DFT results

We ran r²SCAN ΔSCF on r²SCAN+rVV10 geometries on a C atom (in a molecule with no bond to the surface; bonded to O and Co; one of 6 alike) of intact adsorbed dicobalt hexacarbonyl tert-butylacetylene on α-cristobalite SiO2(101) with 4.9 single silanols per nm² (coverage 0.61 per nm²) (remark: its lab check passed, but had no case like this; less sure, as electrons probably drifted into a level that the hole pulls down) and found that its core-level C 1s binding energy (from the vacuum level of the adsorbate-free surface, calibrated to one measured line) is 292.86 eV.
We ran PBEsol ΔSCF on r²SCAN+rVV10 geometries on a C atom (in C8H17Cu2N2; bonded to 3 H and C; C-C 1.53 Å; one of 4 alike) of the adsorbed product of the step O-H* + [Cu(iPr-amd)]2 → O-Cu2(iPr-amd)* + HiPr-amd (iPr-amd = N,N'-diisopropylacetamidinato) on hydroxylated α-Al2O3(0001) slab carrying 15.3 bridging OH groups per square nanometer of surface (θ = 0.73 nm⁻²) (remark: its lab check passed, but had no case like this; the product may have lower forms) and found that its core-level C 1s binding energy (from the vacuum level of the adsorbate-free surface, calibrated to one measured line) is 289.24 eV.
We ran PBEsol ΔSCF on r²SCAN+rVV10 geometries on a C atom (in C8H19N2OW; bonded to N and 3 C; one of 2 alike) of the adsorbed product of the step O-W(NtBu)2(NMe2)* + H2O → O-W(NtBu)2(OH)* + HNMe2 (earlier: W(NtBu)2(NMe2)2 binds at O-H and loses NMe2 as HNMe2) on (-111)-oriented monoclinic HfO2 after surface hydroxylation (2.3 × 10¹⁴ terminal and 2.3 × 10¹⁴ bridging OH groups/cm²) (θ = 0.76 nm⁻²) (remark: its lab check passed, but had no case like this; the product may have lower forms) and found that its core-level C 1s binding energy (from the vacuum level of the adsorbate-free surface, calibrated to one measured line) is 291.01 eV.
We ran r²SCAN ΔSCF on r²SCAN+rVV10 geometries on a C atom (in C12H9Co2O6; bonded to 2 C and 2 Co) of reacted dicobalt hexacarbonyl tert-butylacetylene (split into C12H9Co2O6 (on N and Si) and H (on N)) on bare β-Si3N4 (0001) surface (θ = 0.67 nm⁻²) (remark: its lab check passed, but had no case like this; the surface is metastable, as it has a lower form; other products may be lower) and found that its core-level C 1s binding energy (from the vacuum level of the adsorbate-free surface, calibrated to one measured line) is 289.47 eV.
When a C atom (bonded to 2 H, N and C; C-N 1.51 Å, C-C 1.52 Å) of intact adsorbed Hf(NEtMe)4 on bare, unpassivated (10-10) AlN (θ = 0.59 nm⁻²) is calculated with PBEsol ΔSCF on r²SCAN+rVV10 geometries (remark: its lab check passed, but had no case like this; partly dissociated, with a bond stretched by over 18%; at best metastable, as a reacted form is lower), the core-level C 1s binding energy (from the vacuum level of the adsorbate-free surface, calibrated to one measured line) is 290.27 eV.